Calculated properties

Compound & Space group & Method & Remark & Highest zone-center phonon frequency [cm⁻¹] \\
\hline
BeCd3S2Se2 & R3m & PET-OMAD-S (machine-learned potential) & without LO-TO splitting & 539 \\